{"compound": "Mg2InGa", "space_group": "Fm-3m", "method": "DFT-r2SCAN", "In 5s electron count per atom (filled states)": 1.5, "band center ε_5s − E_F of occupied In states [eV]": -5.53, "In 5p electron count per atom (filled states)": 2.9, "band center ε_5p − E_F of occupied In states [eV]": -2.95, "Ga 4s electron count per atom (filled states)": 1.7, "band center ε_4s − E_F of occupied Ga states [eV]": -5.60}
{"compound": "Ni3Ir2B2", "space_group": "C2/m", "method": "DFT-r2SCAN", "Ni 3d electron count per atom (filled states)": 8.8, "band center ε_3d − E_F of occupied Ni states [eV]": -2.24, "Ir 5d electron count per atom (filled states)": 7.9, "band center ε_5d − E_F of occupied Ir states [eV]": -3.69, "B 2p electron count per atom (filled states)": 2.7, "band center ε_2p − E_F of occupied B states [eV]": -5.30}
{"compound": "C8H8EuNO9", "space_group": "P-1", "method": "r2SCAN+rVV10", "N 2p electron count per atom (filled states)": 2.6, "occupied N 2p band center relative to the valence band maximum [eV]": -7.05, "H 1s electron count per atom (filled states)": 0.5, "occupied H 1s band center relative to the valence band maximum [eV]": -6.32, "Eu 5d electron count per atom (filled states)": 1.1, "occupied Eu 5d band center relative to the valence band maximum [eV]": -4.17}
{"compound": "Sc3Pd4In", "space_group": "R-3m", "method": "DFT-r2SCAN", "Sc 3d electron count per atom (filled states)": 1.7, "band center ε_3d − E_F of occupied Sc states [eV]": -2.46, "Pd 4d electron count per atom (filled states)": 9.3, "band center ε_4d − E_F of occupied Pd states [eV]": -3.52, "In 5s electron count per atom (filled states)": 1.2, "band center ε_5s − E_F of occupied In states [eV]": -6.11}
{"compound": "Y5NiSb2", "space_group": "Pnma", "method": "r2SCAN+rVV10", "Sb 5p electron count per atom (filled states)": 3.9, "band center ε_5p − E_F of occupied Sb states [eV]": -3.17}
{"compound": "FeSeCl7", "space_group": "P1", "method": "r2SCAN+U+rVV10", "Fe 3d electron count per atom (filled states)": 5.8, "occupied Fe 3d band center relative to the valence band maximum [eV]": -5.06, "Se 4p electron count per atom (filled states)": 2.9, "Cl 3p electron count per atom (filled states)": 5.3, "occupied Cl 3p band center relative to the valence band maximum [eV]": -1.62}
{"compound": "ScTiSbO6", "space_group": "P-31c", "method": "DFT-r2SCAN", "Sc 3d electron count per atom (filled states)": 1.0, "occupied Sc 3d band center relative to the valence band maximum [eV]": -2.69, "Ti 3d electron count per atom (filled states)": 1.9, "occupied Ti 3d band center relative to the valence band maximum [eV]": -3.03, "Sb 5s electron count per atom (filled states)": 0.6, "occupied Sb 5s band center relative to the valence band maximum [eV]": -7.57}
{"compound": "MoFe4Al3", "space_group": "P4/mmm", "method": "DFT-r2SCAN", "Mo 4d electron count per atom (filled states)": 5.4, "band center ε_4d − E_F of occupied Mo states [eV]": -2.94, "Fe 3d electron count per atom (filled states)": 6.8, "band center ε_3d − E_F of occupied Fe states [eV]": -2.57, "Al 3p electron count per atom (filled states)": 2.5, "band center ε_3p − E_F of occupied Al states [eV]": -3.98}
{"compound": "Y5Si2Bi2", "space_group": "Cmce", "method": "r2SCAN+rVV10", "Y 4d electron count per atom (filled states)": 2.0, "band center ε_4d − E_F of occupied Y states [eV]": -2.39, "Si 3p electron count per atom (filled states)": 3.1, "band center ε_3p − E_F of occupied Si states [eV]": -2.43, "Bi 6s electron count per atom (filled states)": 1.6, "band center ε_6s − E_F of occupied Bi states [eV]": -11.31}
{"compound": "C4H14Cl4N2Sn", "space_group": "P21/c", "method": "r2SCAN+rVV10", "Sn 5p electron count per atom (filled states)": 1.2, "occupied Sn 5p band center relative to the valence band maximum [eV]": -2.86, "C 2p electron count per atom (filled states)": 3.2, "occupied C 2p band center relative to the valence band maximum [eV]": -4.00, "Cl 3p electron count per atom (filled states)": 5.5, "occupied Cl 3p band center relative to the valence band maximum [eV]": -1.00}
{"compound": "CaNbO4", "space_group": "P-1", "method": "DFT-r2SCAN", "Nb 4d electron count per atom (filled states)": 2.5, "occupied Nb 4d band center relative to the valence band maximum [eV]": -3.85, "O 2p electron count per atom (filled states)": 4.8, "occupied O 2p band center relative to the valence band maximum [eV]": -2.68}
{"compound": "MgNi2Sn4", "space_group": "R-3m", "method": "DFT-r2SCAN", "Ni 3d electron count per atom (filled states)": 8.9, "band center ε_3d − E_F of occupied Ni states [eV]": -2.18, "Sn 5s electron count per atom (filled states)": 1.5, "band center ε_5s − E_F of occupied Sn states [eV]": -7.57, "Sn 5p electron count per atom (filled states)": 2.9, "band center ε_5p − E_F of occupied Sn states [eV]": -3.38}
{"compound": "C12H12N6O2", "space_group": "P21/c", "method": "r2SCAN+rVV10", "N 2p electron count per atom (filled states)": 3.4, "occupied N 2p band center relative to the valence band maximum [eV]": -3.75}
{"compound": "LaRuF6", "space_group": "Fm-3m", "method": "DFT-r2SCAN", "La 5d electron count per atom (filled states)": 0.9, "occupied La 5d band center relative to the valence band maximum [eV]": -5.87, "La 4f electron count per atom (filled states)": 0.2, "occupied La 4f band center relative to the valence band maximum [eV]": -5.23, "Ru 4d electron count per atom (filled states)": 6.0, "occupied Ru 4d band center relative to the valence band maximum [eV]": -2.30}
{"compound": "Sc4Ni2PtCu", "space_group": "R-3m", "method": "DFT-r2SCAN", "Sc 3d electron count per atom (filled states)": 1.9, "band center ε_3d − E_F of occupied Sc states [eV]": -2.32, "Ni 3d electron count per atom (filled states)": 8.9, "band center ε_3d − E_F of occupied Ni states [eV]": -1.96, "Pt 5d electron count per atom (filled states)": 9.0, "band center ε_5d − E_F of occupied Pt states [eV]": -4.18}
{"compound": "Cr5MnSi2", "space_group": "P-4m2", "method": "DFT-r2SCAN", "Cr 3d electron count per atom (filled states)": 5.3, "band center ε_3d − E_F of occupied Cr states [eV]": -2.51, "Mn 3d electron count per atom (filled states)": 5.9, "band center ε_3d − E_F of occupied Mn states [eV]": -2.75, "Si 3p electron count per atom (filled states)": 3.0, "band center ε_3p − E_F of occupied Si states [eV]": -4.50}